Computed values

According to N12, an Au atom occupying a Cd lattice site (AuCd) in rhombohedral Cd2HgO3 (R-3m) (substituted fraction x = 1/8) has a substitution energy of 2.9 eV.
At the PBEsol level, the orthorhombic Ca2PtAu(010) surface (Amm2) (slab thickness = 5.8 Å) shows a work function of 3.1 eV.
At the PET-OMat-S (machine-learned potential) level, monoclinic InB4N5 (Cm) shows a volume of 7 Å³/atom.
According to HSE06, hexagonal ScInS2 (P6_3/mmc) has a calculated smallest direct gap of 2.242 eV and a hole mass (harmonic mean over directions) of 0.292 m_e.
According to PBEsol, Co3Ag (P-6m2) has a density of states within about 0.2 eV of the Fermi level of 0.985 states/eV per atom, a mean Fermi velocity of 2.792 10⁵ m/s, a spin polarisation near the Fermi level of -66.12 %, a shear modulus (Hill average) of 64.29 GPa, a Young's modulus (Hill average) of 173.4 GPa and an elastic constant C11 of 302.4 GPa.
At the r2SCAN-L level, C11b Cr2Al (I4/mmm) shows a density of states within about 0.4 eV of the Fermi level of 0.770 states/eV per atom.
At the r2SCAN level, an Al atom occupying a Ga lattice site (AlGa) in rhombohedral Sc4RhPd2Ga (R-3m) (substituted fraction x = 1/4) shows a substitution energy of 0.4 eV.
At the HSE12s level, a (101) film of FePt4Pd (~11 Å thick, outermost Pt replaced by Au) shows a density of states within about 0.2 eV of the Fermi level of 0.398 states/eV per atom, a spin polarisation near the Fermi level of -33.93 % and a largest spin moment on one atom of 3.828 μB.
According to PBEsol, a F atom occupying an O lattice site (FO) (next to 4 La) in tetragonal La2NbO5 (I4/m) (substituted fraction x = 1/20) has a lattice constant a of 8.914 Å, a lattice constant c of 6.116 Å, a mean distance from the doped site to its 4 nearest neighbours of 2.529 Å and a change in volume per atom of -0.140 %.
At the PBEsol level, trigonal Ta3Nb4C2N5 (P3m1) shows a bulk modulus of 330 GPa.
At the PET-OMat-S (machine-learned potential) level, Ta12Ir3Rh (Fm-3) shows a transverse speed of sound in a polycrystal of 2.401 km/s and an elastic Debye temperature of 309.3 K.
According to BEEF-vdW, the rhombohedral ordered AlP0.5Sb0.5(11-20) surface (R3m) (slab thickness = 4.1 Å) has an electron affinity of 3.8 eV.
At the PBEsol level, the orthorhombic NbVMo2B4(010) surface (Amm2) (slab thickness = 7.9 Å) shows a density of states within about 0.2 eV of the Fermi level of 0.768 states/eV per atom.
According to MACE-MPA-0 (machine-learned potential), tetragonal Hf2CrRh (P4/mmm) has a volume of 17 Å³/atom.
According to GW (G0W0 from r2SCAN), tetragonal ordered In0.8Ga0.2P0.6Sb0.4 (I-4m2) has a calculated widest gap near the Fermi level of 0.534 eV and a calculated gap between filled and empty levels of 0.534 eV.
According to MACE-MPA-0 (machine-learned potential), the (010) surface of VPd11 (Cmmm) (11.6 Å film) has a surface energy of 1.5 J/m2.
At the mBEEF level, the monoclinic VB3(001) surface (C2/m) (slab thickness = 11.0 Å) shows a density of states within about 0.2 eV of the Fermi level of 0.464 states/eV per atom.
At the MACE-MPA-0 (machine-learned potential) level, the monoclinic ScNbO4(110) surface (C2/m) (slab thickness = 7.4 Å) shows a surface energy of 0.6 J/m2.
According to PBEsol, the rhombohedral CaZn(11-20) surface (R-3m) (slab thickness = 8.7 Å) has a surface energy of 0.8 J/m2.
According to LDA, monoclinic ZnSnSiO5 (C2/c) has a calculated band gap of 2.5 eV.
According to MACE-MPA-0 (machine-learned potential), the monoclinic Au5Ag2In3(001) surface (C2/c) (slab thickness = 10.3 Å) has a surface energy of 0.6 J/m2.
According to PBEsol, N substituting for O in La2Cd2PSbO2 (P4mm) (1 in 8) has a substitution energy of 4.0 eV.
According to r2SCAN+rVV10, Fe3Al2Si (P63/mmc) (remark: doubtful: it includes the strain energy of another functional's geometry) has a formation energy of -0.3 eV/atom.
At the r2SCAN+rVV10 level, Se substituting for I (site 2 of 5) in CdI2 (P-3m1) (1 in 30) (remark: doubtful: it includes the strain energy of another functional's geometry) shows a substitution energy of 1.9 eV.
According to HSE06+D3(BJ), a sheet of PdZrWSe6 (Cm) (2 layers) has a density of states within about 0.2 eV of the Fermi level of 0.168 states/eV per atom.
At the SevenNet-l3i5 (machine-learned potential) level, the (110) surface of Ti3TaNb (C2/m) (6.4 Å film) shows a surface energy of 1.6 J/m2.
According to r2SCAN+rVV10, a Se atom occupying a Ru lattice site (SeRu) in rhombohedral Ba2LaRuO6 (R-3) (substituted fraction x = 1/4) (remark: not the ground state) has a net spin moment of the cell of 8 μB and a largest spin moment on one atom of 1.643 μB.
At the MACE-MPA-0 (machine-learned potential) level, a Li atom occupying a Pb lattice site (LiPb) (site 1 of 2) in monoclinic PbCdSe2 (C2/m) (substituted fraction x = 1/12) shows a substitution energy of -0.7 eV.
At the r2SCAN+rVV10 level, tetragonal Ru3IrCu2Al6 (P4/mmm) shows a density of states within about 0.4 eV of the Fermi level of 0.450 states/eV per atom.
According to HSE06+D3, triclinic Te2O3ClF (P1) has a mean distance from Cl to its nearest neighbour of 2.459 Å.
According to HSE06, a neutral Zn vacancy (VZn) (site 5 of 7) in monoclinic ordered Mg0.125Zn0.875O (Cm) (32-atom supercell, elemental reference states) (remark: doubtful: it includes the strain energy of another functional's geometry) has a formation energy of 6.8 eV.
According to r2SCAN+rVV10, Se substituting for Al in YAlO3 (Pnma) (1 in 8) (remark: doubtful) has a calculated widest gap near the Fermi level of 1.849 eV.